First-principles data

TiPt2Ga (P63/mmc)
functional: BLYP
density of states within about 0.2 eV of the Fermi level: 0.625 states/eV per atom

fluorite-type PtSn2, biaxial ε∥ = +2%, (111) plane
functional: DFT-PBEsol
density of states within about 0.2 eV of the Fermi level: 0.370 states/eV per atom
mean Fermi velocity: 8.441 10⁵ m/s
energy relative to the unstrained cell: 7.867 meV/atom
mean in-plane stress, positive in tension: 2.726 GPa

In4PN2Sb (Pm)
functional: DFT-PBEsol
density of states within about 0.2 eV of the Fermi level: 0.159 states/eV per atom

AuCd-type NbPt
functional: DFT (LDA)
density of states within about 0.2 eV of the Fermi level: 0.815 states/eV per atom
mean Fermi velocity: 4.249 10⁵ m/s

Ta2CN (P3m1), biaxial ε∥ = -2%, (0001) plane
functional: optPBE-vdW
density of states within about 0.2 eV of the Fermi level: 0.593 states/eV per atom
mean Fermi velocity: 3.541 10⁵ m/s
energy relative to the unstrained cell: 9.408 meV/atom
mean in-plane stress, positive in tension: -5.651 GPa

AgPbF6 (P-1), in the AgSnF6 lattice
functional: DFT-PBEsol
density of states within about 0.2 eV of the Fermi level: 0.554 states/eV per atom

TaNi3 (Pm-3n)
functional: DFT-r2SCAN
density of states within about 0.2 eV of the Fermi level: 0.885 states/eV per atom

Sr2NiZnN (P4/mmm)
functional: DFT-r2SCAN
density of states within about 0.2 eV of the Fermi level: 0.673 states/eV per atom
Drude plasma energy (mean over directions): 4.597 eV
Drude plasma energy (in the basal plane): 3.424 eV
Drude plasma energy (along c): 6.321 eV
resistivity times mean free path, ρλ (mean over directions): 12.06 10⁻¹⁶ Ω m²
resistivity times mean free path, ρλ (in the basal plane): 23.10 10⁻¹⁶ Ω m²

ordered In0.5Al1.5NAs (P3m1), under 20 GPa
functional: DFT-HSE06
density of states within about 0.2 eV of the Fermi level: 0.046 states/eV per atom

YNi2 (Fd-3m), on the lattice of CmNi2
functional: BLYP
density of states within about 0.2 eV of the Fermi level: 0.587 states/eV per atom
largest spin moment on one atom: 0.000 μB

V2TaC2 (C2/c)
functional: r²SCAN+SOC
density of states within about 0.2 eV of the Fermi level: 0.508 states/eV per atom

Ti2NbMoAl4 (Pmmm)
functional: TM
density of states within about 0.2 eV of the Fermi level: 0.547 states/eV per atom

CaCrMnP2 (I-4m2)
functional: BLYP
density of states within about 0.2 eV of the Fermi level: 0.573 states/eV per atom
spin polarisation near the Fermi level: -2.45 %
largest spin moment on one atom: 1.637 μB

YAu2Ge2 (I4/mmm)
functional: optB88-vdW
density of states within about 0.2 eV of the Fermi level: 0.281 states/eV per atom

InGaNAs (Pm)
functional: DFT-HSE06
density of states within about 0.2 eV of the Fermi level: 0.122 states/eV per atom

Sc3Se2S2 (C2/m), biaxial ε∥ = +2%, (001) plane
functional: AM05
density of states within about 0.2 eV of the Fermi level: 0.319 states/eV per atom

Ge5C3 (R3m)
functional: DFT (LDA)
density of states within about 0.2 eV of the Fermi level: 0.154 states/eV per atom

Ta3W5 (Im-3m)
functional: WC
density of states within about 0.2 eV of the Fermi level: 0.488 states/eV per atom

LuNbGe4 (Amm2)
functional: DFT-HSE06
density of states within about 0.2 eV of the Fermi level: 0.138 states/eV per atom

L12 ZrAl3 (Pm-3m), under 12 GPa
functional: vdW-DF3-opt1
density of states within about 0.2 eV of the Fermi level: 0.420 states/eV per atom
mean Fermi velocity: 7.464 10⁵ m/s

Ag2Al (I4/mmm)
functional: DFT-PBEsol
density of states within about 0.2 eV of the Fermi level: 0.231 states/eV per atom
mean Fermi velocity: 11.55 10⁵ m/s

Fe2InB2 (Cmmm), in the Fe2AlB2 lattice
functional: r²SCAN+rVV10
density of states within about 0.2 eV of the Fermi level: 0.198 states/eV per atom
spin polarisation near the Fermi level: 18.45 %
largest spin moment on one atom: 1.522 μB

ordered MoSn1.5Si0.5 (Fmm2)
functional: DFT-HSE06
density of states within about 0.2 eV of the Fermi level: 0.247 states/eV per atom

TiMoCAs (P63mc)
functional: DFT-r2SCAN
density of states within about 0.2 eV of the Fermi level: 0.462 states/eV per atom

InCu (P63/mmc)
functional: r²SCAN-L
density of states within about 0.2 eV of the Fermi level: 0.447 states/eV per atom
mean Fermi velocity: 10.24 10⁵ m/s

Z phase (TaCrN), biaxial ε∥ = +0.5%, (100) plane
functional: DFT-PBEsol
density of states within about 0.2 eV of the Fermi level: 0.342 states/eV per atom
energy relative to the unstrained cell: 0.963 meV/atom
mean in-plane stress, positive in tension: 2.797 GPa

SrGaB2O6 (R-3), biaxial ε∥ = +1%, (0001) plane
functional: DFT-HSE06
density of states within about 0.2 eV of the Fermi level: 0.589 states/eV per atom
energy relative to the unstrained cell: 1.621 meV/atom
mean in-plane stress, positive in tension: 2.105 GPa

Co4HfNbSi4 (Cmmm), under uniaxial strain of +0.8% in the [100] direction
functional: DFT-PBEsol
density of states within about 0.2 eV of the Fermi level: 0.486 states/eV per atom
energy relative to the unstrained cell: 0.878 meV/atom
uniaxial stress, positive in tension: 2.620 GPa

MgPt6Sn (P4/mmm), in the MgPt6Al lattice
functional: HSE03+SOC
density of states within about 0.2 eV of the Fermi level: 0.528 states/eV per atom

VRuRhPt (Pmmm)
functional: optB88-vdW
density of states within about 0.2 eV of the Fermi level: 0.632 states/eV per atom
mean Fermi velocity: 4.556 10⁵ m/s

La2Co2PbSi (P4mm)
functional: N12
density of states within about 0.2 eV of the Fermi level: 0.730 states/eV per atom
spin polarisation near the Fermi level: 21.17 %
largest spin moment on one atom: 0.541 μB

Cu2SnS3 (Imm2), under 12 GPa
functional: DFT (LDA)
density of states within about 0.2 eV of the Fermi level: 0.020 states/eV per atom